Simulation summary

formula  case  functional  remark  result
the reaction Al(C2H5)3Cl* + Ti(CH3)Cl2* → Al(C2H5)2Cl* + Ti(C2H5)(CH3)Cl2* on Al-terminated γ-TiAl(110)  -  RPBE//rev-vdW-DF2  this method puts whole depositions too far uphill; may include the slab's own magnetism  reaction energy (each species adsorbed separately) -0.31 eV
β-Si₃N₄(0001) surface with 6.0 NH₂ and 6.0 NH groups per nm²  C atom (in C13H17HfO; bonded to 3 H and O) of the adsorbed product of the step N-H* + Hf(MeCp)2Me(OMe) → N-Hf(MeCp)2(OMe)* + CH4, coverage 0.67 per nm²  PBEsol ΔSCF on r²SCAN+rVV10 geometries  its lab check passed, but had no case like this; the product may have lower forms  core-level C 1s binding energy (from the vacuum level of the adsorbate-free surface, calibrated to one measured line) 290.77 eV